Simulation summary

Q: What does DFT (r2SCAN) give for Sn3Mg3Se5Te (P3m1)?
A: The effective mass of electrons is 0.66 m_0.

Task: estimate the vdW-DF-cx result for SrMgAl4 (P6/mmm) (+2% uniaxial strain along [11-20]) (remark: doubtful: the k-mesh, or the interpolation on it, may be too coarse).
Answer: volume per atom 22.5 Å3/atom